r2SCAN gives CsKFe2Se4 (C2, No. 5) an energy of formation of -0.95 eV/atom. r²SCANh gives Mg2SnP2Te (I-4m2, No. 119) an energy of formation of -0.61 eV/atom.